PbZnSSe in Pmm2 by MACE-MPA-0 (machine-learned potential) → E_f -0.46 eV per atom
AlInO3 in Cm by LDA (remark: doubtful: it includes the strain energy of another functional's geometry) → E_f -2.54 eV per atom
In6PSb5 in Pm by PBEsol → E_f -0.07 eV per atom
SiGe5 in P3m1 by LDA (remark: doubtful: it includes the strain energy of another functional's geometry) → E_f 0.03 eV per atom
EuVO4 in I41/amd by PBEsol → E_f -2.84 eV per atom
ordered Hf1.5Zr1.5N2O3 in Cm by PBEsol → E_f -2.82 eV per atom
ordered PbHf0.5Zr0.5O3 in I4mm by r2SCAN → E_f -2.80 eV per atom
ZrSe2 (zirconium diselenide) in P4_2/nmc by r2SCAN+D3(BJ) → E_f -1.30 eV per atom
ZrNb3C2N2 in P-3m1, P-3m1 order with 12% unlike pairs by r2SCAN → E_f -1.08 eV per atom
AlSbP2Br2 in P2/m by PBEsol → E_f -0.23 eV per atom
GaAlAsSb in Pmm2 by LDA → E_f -0.26 eV per atom
GeWO5 in Amm2 by PBEsol → E_f -1.77 eV per atom
YGaN2 in P3m1 by PET-MAD-S 1.6 (machine-learned potential) → E_f -1.03 eV per atom
MnEu2Ge2O7 in P-42_1m by PBE+U → E_f -2.59 eV per atom
Ca2NF in P-3m1 by PBE → E_f -1.94 eV per atom
PbLiAs in P4_2/mmc by r2SCAN → E_f -0.27 eV per atom
NiCdCl4 in C2/m by r2SCAN+rVV10 (remark: doubtful: it includes the strain energy of another functional's geometry) → E_f -1.24 eV per atom
Ga3Sn5 in R-3m by LDA → E_f 0.15 eV per atom
CuAgLi4Sb2 in R3m by PBE → E_f -0.44 eV per atom
Sn2In in P2 by PET-MAD-S 1.6 (machine-learned potential) → E_f 0.09 eV per atom
Ta5As4 in I4/m by LDA (remark: doubtful: it includes the strain energy of another functional's geometry) → E_f -0.54 eV per atom
SnSrP in P4/nmm by r2SCAN → E_f -0.87 eV per atom
Ba2Sr2Sn3Si5 in Cm by MACE-MPA-0 (machine-learned potential) → E_f -0.37 eV per atom
CaHgAsI in Pmm2 by PBE+SOC → E_f -0.80 eV per atom